Simulation summary

When Al5Mo (P6322, no. 182) is calculated with DFT (LDA), the density of states within about 0.4 eV of the Fermi level is 0.197 states/eV per atom.
We ran PET-OMat-S (machine-learned potential) on PtHfSi (F-43m, no. 216) (remark: without LO-TO splitting) and found that its top optical phonon is 258 cm⁻¹.
When D022-Ga3Ti (I4/mmm, no. 139) is calculated with DFT-PBEsol, the elastic Debye temperature is 457.6 K.
When inverse perovskite PbBa3O is calculated with PET-OMAD-S (machine-learned potential), the lowest optical phonon at the zone centre (negative if imaginary) is 35.35 cm⁻¹.